Simulation summary

Al₃Co₄V in P4/mmm / LDA+SOC / net spin moment 0.14 Bohr magnetons per atom
CoLiCl₃ in Cmc2₁, ferromagnetic (001) sheets with alternating magnetization / r2SCAN+rVV10 / net spin moment 0.00 Bohr magnetons per atom
Co₂GdGe₂ in I4/mmm, [001], [100] shear strain component = +3% / r²SCAN (remark: doubtful) / net spin moment 0.00 Bohr magnetons per atom
PdTbC₂ in Amm2 / PBEsol+U / net spin moment 1.55 Bohr magnetons per atom
BaMnWO6 in P312 / PBEsol+SOC / net spin moment 0.33 Bohr magnetons per atom
IrBa₃O₆ in C2/m, -1.2% (010) biaxial strain / vdW-DF-cx / net spin moment 0.29 Bohr magnetons per atom
VO₂ in Pnnm, using the MnO₂ cell parameters / r²SCAN (remark: doubtful) / net spin moment 0.33 Bohr magnetons per atom
Pt3Ni5 in I-4m2, on the lattice of Pt3Pd5 / BEEF-vdW / net spin moment 0.64 Bohr magnetons per atom
Ni7Sn in P-6m2, on the lattice of Ni7Ge / GGA-PBEsol / net spin moment 0.23 Bohr magnetons per atom
V₃Ca₂O₈ in C2/m, +1.5% (001) biaxial strain / N12 / net spin moment 0.23 Bohr magnetons per atom
Hg₅Cu₄Mn in P4/mmm, +1.2% (001) biaxial strain / r²SCAN / net spin moment 0.41 Bohr magnetons per atom
Ag2CuF4 in Cmce, -0.5% biaxial strain in the (001) plane / PBEsol+U+D3(BJ) / net spin moment 0.14 Bohr magnetons per atom
CuCo₄Zr in F4̄3m, noncoplanar tetrahedral spin state / HSE06 / net spin moment 0.00 Bohr magnetons per atom
Fe₂PdTe₄ in C2/m, all spins aligned parallel / SOGGA11 / net spin moment 0.27 Bohr magnetons per atom
NiPtCo₃Fe₅ in P4mm / r²SCAN / net spin moment 2.08 Bohr magnetons per atom
HfZrVTe6 in Cm, spins alternating (001) planes / HSE06+D3(BJ) / net spin moment 0.00 Bohr magnetons per atom
Pd₂Co in Cmcm, moments alternating up-down-up-down / GGA-PBEsol / net spin moment 0.00 Bohr magnetons per atom
Mn3GeSn2 in P6/mmm, spins ferromagnetic / r²SCAN / net spin moment 1.28 Bohr magnetons per atom
Ni₅Cu₅Co₂ in C2/m, +0.75% (001) biaxial strain / HSE06 / net spin moment 0.66 Bohr magnetons per atom
CoCaOS in Cmc2₁ / LDA / net spin moment 0.00 Bohr magnetons per atom
Mn2Fe3Co2 in Cm / HSE12 / net spin moment 2.77 Bohr magnetons per atom
PtFe2CoNi in P4mm / HSE06 / net spin moment 1.88 Bohr magnetons per atom
MoTa₂TiO₆ in R3 / r²SCAN / net spin moment 0.20 Bohr magnetons per atom
Cu₃Fe in Cmcm / SCAN+rVV10 / net spin moment 0.00 Bohr magnetons per atom